Calculated properties

When orthorhombic Al3As2Sb(010) surface in Imm2, no. 44 (12.5 Å film) is calculated with PW91, the electron affinity (EA) is 4.27 eV. We ran GGA-PBE on the (11-20) surface of InGa4Sb5 in R3m (6.7 Å film) and found that its electron affinity (EA) is 4.42 eV. When orthorhombic In2AlP2Sb(010) surface in Imm2, no. 44 (6.4 Å film) is calculated with r2SCAN+D4, the electron affinity (EA) is 4.71 eV. When a sheet of GaTeCl in Pnnm (2 layers) is calculated with HSE06@PBE, the electron affinity (EA) is 4.04 eV. When the (010) surface of monoclinic NaOH in P21/m (10.1 Å film) is calculated with MS2, the electron affinity (EA) is 1.29 eV. We ran GGA-PBEsol on α-lithium metaborate(010) surface (10.9 Å film) and found that its electron affinity (EA) is 1.14 eV. We ran r2SCAN+D3(BJ) on the (10-10) surface of Li3N in P6/mmm (12.5 Å film) and found that its electron affinity (EA) is 1.64 eV. When 3C-silicon carbide(110) surface in F-43m, no. 216 (6.2 Å film, hydrogen-capped) is calculated with PBEsol+D3, the electron affinity (EA) is 2.80 eV. We ran GGA-PBE on tetragonal Ba3ZnP2S(110) surface in P4/mmm, no. 123 (6.6 Å film) and found that its electron affinity (EA) is 2.52 eV. When rhombohedral In2Ga2AlAs5(11-20) surface in R3m, no. 160 (4.2 Å film) is calculated with GGA-PBE, the electron affinity (EA) is 3.66 eV. When rocksalt lutetium nitride(001) surface (11.8 Å film) is calculated with GGA-PBE, the electron affinity (EA) is 3.06 eV. We ran r²SCAN on PdF2-type magnesium fluoride(001) surface (4.9 Å film) and found that its electron affinity (EA) is 1.98 eV.